When the reaction La* + 3 F* + Zn(C2H5)2(g) → La vacancy + LaF2(C2H5)(g) + ZnF(C2H5)(g) at a top La atom (originally bonded to 9 F) on LaF3 (0001) surface (surface unit cell of 1.33 nm²) is calculated with r2SCAN+rVV10 (remark: this method missed its lab check on which materials etch), the overall reaction energy per atom removed is 7.77 eV.
When the reaction Ga* + 3 F* + 3 HCl(g) → Ga vacancy + GaCl3(g) + 3 HF(g) at a top Ga atom (originally bonded to 6 F) on hexacoordinate site on the (01-12) face of GaF3 (surface unit cell of 2.01 nm²) is calculated with rev-vdW-DF2//r2SCAN+rVV10 (remark: r2SCAN+rVV10 missed its lab check on which materials etch), the overall reaction energy per atom removed is 2.51 eV.
When the reaction Hf* + 4 F* + 3 HCOOH(g) → Hf vacancy + HfF(HCOO)3(g) + 3 HF(g) at a top Hf atom (originally bonded to already come out onto the surface, 6.3 Å from its site, and has 6 F) on fluorine-terminated m-HfO2(-111) with a F surface density of 18.3 nm⁻² (rebuilt surface geometry, in-plane cell area 1.31 nm²) is calculated with RPBE//r2SCAN+rVV10 (remark: r2SCAN+rVV10 missed its lab check on which materials etch; the surface has many rebuilt forms, and lower ones may exist; the surface is metastable, as it has a lower form), the overall reaction energy per atom removed is 2.23 eV.
We ran rev-vdW-DF2//r2SCAN+rVV10 on the etch reaction NiCl2(s) + 2 THF(g) → NiCl2(THF)2(g) of bulk solid NiCl2 in R-3m (remark: only r2SCAN+rVV10 has a lab check's verdict) and found that its overall reaction energy per atom removed is 0.66 eV.
We ran rev-vdW-DF2//r2SCAN+rVV10 on the reaction Al* + 3 F* + H2(g) → AlHF2(g) + HF(g) at the added Al atom (originally bonded to 5 F) on α-AlF3(01-12) carrying one AlF3 adspecies (surface unit cell of 1.92 nm²) (remark: r2SCAN+rVV10 missed its lab check on which materials etch) and found that its overall reaction energy per atom removed is 4.37 eV.
We ran RPBE//r2SCAN+rVV10 on the reaction Zr* + 4 F* + 3 Hhfac(g) → Zr vacancy + ZrF(hfac)3(g) + 3 HF(g) at a top Zr atom (originally bonded to 6 F) on beta-ZrF4 (100) (surface unit cell of 1.54 nm²) (remark: r2SCAN+rVV10 missed its lab check on which materials etch) and found that its overall reaction energy per atom removed is 1.54 eV.
When the reaction Hf* + 4 F* + 2 SiBr4(g) → Hf vacancy + HfF2Br2(g) + 2 SiFBr3(g) at a top Hf atom (originally bonded to 5 F and 1 O) on amorphous HfO2 with 6.7 F/nm² (surface unit cell of 1.19 nm²) is calculated with HSE06-D3(BJ)//r2SCAN+rVV10 (remark: r2SCAN+rVV10 missed its lab check on which materials etch; one patch of a glass that a learned potential made; the surface is metastable, as it has a lower form), the overall reaction energy per atom removed is 3.39 eV.
When the etch reaction Cu(s) + HCl(g) + PF3(g) → CuCl(PF3)(g) + 0.5 H2(g) of Cu(s) in Fm-3m is calculated with RPBE//r2SCAN+rVV10 (remark: only r2SCAN+rVV10 has a lab check's verdict), the overall reaction energy per atom removed is 0.09 eV.
When the reaction Mn* + 2 Cl* + pyridine(g) → Mn vacancy + MnCl2(py)(g) (py = pyridine) at a top Mn atom (originally bonded to 5 Cl) on MnCl2 (10-14) surface (surface unit cell of 1.58 nm²) is calculated with ωB97M-V//r2SCAN+rVV10 (remark: not checked against measurements), the overall reaction energy per atom removed is 1.78 eV.
When the reaction Al* + 3 F* + Si(CH3)3(OCH3)(g) → Al vacancy + AlF2(OCH3)(g) + SiF(CH3)3(g) at a top Al atom (originally bonded to 2 O and 2 F) on amorphous Al2O3 with 7.2 F/nm² (surface unit cell of 1.11 nm²) is calculated with RPBE//r2SCAN+rVV10 (remark: r2SCAN+rVV10 missed its lab check on which materials etch; one patch of a glass that a learned potential made; the surface is metastable, as it has a lower form), the overall reaction energy per atom removed is 1.65 eV.
We ran ωB97M-V//r2SCAN+rVV10 on the etch reaction LiF(s) + HI(g) → LiI(g) + HF(g) of bulk solid LiF in Fm-3m (remark: only r2SCAN+rVV10 has a lab check's verdict) and found that its overall reaction energy per atom removed is 2.42 eV.
We ran HSE06-D3(BJ)//r2SCAN+rVV10 on the reaction Sc* + 3 F* + HCOOH(g) → Sc vacancy + ScF2(HCOO)(g) + HF(g) at a top Sc atom (originally bonded to 5 F) on fivefold site on the (100) surface of ScF3 (surface unit cell of 1.62 nm²) (remark: r2SCAN+rVV10 missed its lab check on which materials etch; the vacancy's form may be peculiar to r2SCAN+rVV10) and found that its overall reaction energy per atom removed is 5.46 eV.
We ran r2SCAN+rVV10 on the reaction Co* + 2 Cl* + 2 HI(g) → Co vacancy + CoI2(g) + 2 HCl(g) at a top Co atom (originally bonded to 5 Cl) on CoCl2(10-14) (1.49 nm² cell) (remark: this method missed its lab check on which materials etch) and found that its overall reaction energy per atom removed is 2.46 eV.
When the reaction Co* + 2 HCl(g) + NH3(g) → CoCl2(NH3)(g) + H2(g) at the added Co atom (originally bonded to 3 Co) on Co(0001) (one adatom) (surface unit cell of 1.31 nm²) is calculated with r2SCAN+rVV10 (remark: not checked against measurements), the overall reaction energy per atom removed is -1.18 eV.
When the etch reaction Mo(s) + Hacac(g) → Mo(acac)(g) + 0.5 H2(g) of Mo(s) in Im-3m is calculated with r2SCAN+rVV10 (remark: another spin state is close in energy), the overall reaction energy per atom removed is 4.74 eV.
When the reaction Ti* + 4 F* + 2 Hacac(g) → Ti vacancy + TiF2(acac)2(g) + 2 HF(g) at a top Ti atom (originally bonded to 4 O and 2 F) on fluorinated anatase TiO2(101), with 10.3 F per nm² (1.16 nm² cell) is calculated with ωB97M-V//r2SCAN+rVV10 (remark: r2SCAN+rVV10 missed its lab check on which materials etch), the overall reaction energy per atom removed is 3.42 eV.
When the reaction In* + 3 F* + HBr(g) → In vacancy + InF2Br(g) + HF(g) at a top In atom (originally bonded to 3 O and 3 F) on fluorinated bixbyite In2O3(111), with 3.4 F per nm² (1.78 nm² cell) is calculated with rev-vdW-DF2//r2SCAN+rVV10 (remark: r2SCAN+rVV10 missed its lab check on which materials etch), the overall reaction energy per atom removed is 4.68 eV.
When the etch reaction ZnCl2(s) + 2 PMe3(g) → ZnCl2(PMe3)2(g) of bulk solid ZnCl2 in Pna21 is calculated with rev-vdW-DF2//r2SCAN+rVV10 (remark: only r2SCAN+rVV10 has a lab check's verdict), the overall reaction energy per atom removed is -0.59 eV.
We ran RPBE//r2SCAN+rVV10 on the reaction Ga* + 3 F* + H2(g) → Ga vacancy + GaHF2(g) + HF(g) at a top Ga atom (originally bonded to 3 F and 2 O) on fluorinated β-Ga2O3(010) with 11.6 F/nm² (surface unit cell of 1.37 nm²) (remark: r2SCAN+rVV10 missed its lab check on which materials etch; the surface is metastable, as it has a lower form) and found that its overall reaction energy per atom removed is 2.43 eV.
When the reaction Mg* + 2 CH3OH(g) → Mg vacancy holding 2 H + Mg(OCH3)2(g) at a top Mg atom (originally bonded to 5 O) on unpassivated MgO(100) surface (surface unit cell of 1.41 nm²) is calculated with ωB97M-V//r2SCAN+rVV10 (remark: r2SCAN+rVV10 missed its lab check on which materials etch), the overall reaction energy per atom removed is 2.84 eV.
When the etch reaction SnF4(s) + PMe3(g) → SnF4(PMe3)(g) of bulk SnF4 in I4/mmm is calculated with RPBE//r2SCAN+rVV10 (remark: only r2SCAN+rVV10 has a lab check's verdict), the overall reaction energy per atom removed is -0.78 eV.
We ran HSE06-D3(BJ)//r2SCAN+rVV10 on the etch reaction NiO(s) + 2 CH3OH(g) → Ni(OCH3)2(g) + H2O(g) of bulk solid NiO in Fm-3m (remark: only r2SCAN+rVV10 has a lab check's verdict) and found that its overall reaction energy per atom removed is 2.49 eV.
When the reaction Zn* + 2 F* + Hhfac(g) → Zn vacancy + ZnF(hfac)(g) + HF(g) at a top Zn atom (originally bonded to 5 F) on ZnF2 (110) surface (surface unit cell of 1.65 nm²) is calculated with rev-vdW-DF2//r2SCAN+rVV10 (remark: r2SCAN+rVV10 missed its lab check on which materials etch), the overall reaction energy per atom removed is 2.74 eV.
We ran ωB97M-V//r2SCAN+rVV10 on the reaction Hf* + 4 F* + Si(CH3)3(OCH3)(g) → Hf vacancy + HfF3(OCH3)(g) + SiF(CH3)3(g) at a top Hf atom (originally bonded to 6 F) on HfF4(100) (1.52 nm² cell) (remark: r2SCAN+rVV10 missed its lab check on which materials etch) and found that its overall reaction energy per atom removed is 3.50 eV.
When the etch reaction ZrF4(s) + CO(g) → ZrF4(CO)(g) of bulk ZrF4 in C2/c is calculated with r2SCAN+rVV10, the overall reaction energy per atom removed is 2.25 eV.
When the etch reaction Ru(s) + 2 HCl(g) + 2 PMe3(g) → RuCl2(PMe3)2(g) + H2(g) of Ru(s) in P63/mmc is calculated with RPBE//r2SCAN+rVV10 (remark: only r2SCAN+rVV10 has a lab check's verdict), the overall reaction energy per atom removed is -0.72 eV.
When the etch reaction MgF2(s) + 2 PMe3(g) → MgF2(PMe3)2(g) of bulk solid MgF2 in P42/mnm is calculated with ωB97M-V//r2SCAN+rVV10 (remark: only r2SCAN+rVV10 has a lab check's verdict), the overall reaction energy per atom removed is 2.38 eV.
We ran RPBE//r2SCAN+rVV10 on the reaction In* + 3 F* + 2 SiH4(g) → In vacancy + InH2F(g) + 2 SiH3F(g) at a top In atom (originally bonded to 6 F) on InF3 (01-12) surface (surface unit cell of 1.17 nm²) (remark: r2SCAN+rVV10 missed its lab check on which materials etch) and found that its overall reaction energy per atom removed is 1.85 eV.
When the etch reaction YF3(s) + 2 NH3(g) → YF3(NH3)2(g) of bulk solid YF3 in Pnma is calculated with r2SCAN+rVV10, the overall reaction energy per atom removed is 2.39 eV.
We ran ωB97M-V//r2SCAN+rVV10 on the etch reaction MgCl2(s) + 2 HI(g) → MgI2(g) + 2 HCl(g) of bulk solid MgCl2 in R-3m (remark: only r2SCAN+rVV10 has a lab check's verdict) and found that its overall reaction energy per atom removed is 2.57 eV.
We ran HSE06-D3(BJ)//r2SCAN+rVV10 on the reaction Cu* + 2 Cl* + Hhfac(g) → Cu vacancy + CuCl(hfac)(g) + HCl(g) at a top Cu atom (originally bonded to 4 Cl) on CuCl2 (001) surface (surface unit cell of 1.67 nm²) (remark: r2SCAN+rVV10 missed its lab check on which materials etch; a lower magnetic state may exist; its electronic state is in doubt) and found that its overall reaction energy per atom removed is 3.36 eV.
We ran rev-vdW-DF2//r2SCAN+rVV10 on the etch reaction SrF2(s) + CH4(g) → SrF(CH3)(g) + HF(g) of bulk SrF2 in Fm-3m (remark: only r2SCAN+rVV10 has a lab check's verdict) and found that its overall reaction energy per atom removed is 6.90 eV.